Simulation summary

- α-cristobalite SiO2(101) with 4.9 single silanols per nm², reaction O-H* + HfCp(NMe2)3 → O-Hf(C5H5)(NMe2)2* + HNMe2 (HfCp(NMe2)3 = (cyclopentadienyl)tris(dimethylamido)hafnium), 1.63 nm² cell, gas at 10 Pa: transition-state theory on ωB97M-V//r2SCAN+rVV10 (remark: not checked against measurements) 250 °C desorption rate constant of the gaseous product, as log10(k/s⁻¹) 13.0
- amorphous HfO2 with 6.7×10¹⁴ OH/cm², reaction [C4H10O3P]H* + HfI4 → [C4H10O3P]HfI3* + HI at a full inhibitor layer of butylphosphonic acid (bound by BuPO3H2 + OH* → PC4H10O3* + H2O; 3.3 per nm²), 1.19 nm² cell, gas at 10 Pa: transition-state theory on ωB97M-V//r2SCAN+rVV10 (remark: not checked against measurements; one patch of a glass that a learned potential made; with estimated vibrations) 250 °C desorption rate constant of the gaseous product, as log10(k/s⁻¹) 9.6